Computed values

When CaSr3O4 in Pm-3m, #221 is calculated with hybrid DFT (HSE06), the theoretical least direct gap is 4.86 eV. We ran DFT (r2SCAN) on NbZr3C2N2 in R-3m, #166 and found that its density is 7.19 g/cm³, its energy above competing phases is 7 meV/atom, its cohesive energy is 7.44 eV/atom and its states at Fermi level is 0.30 per eV per atom.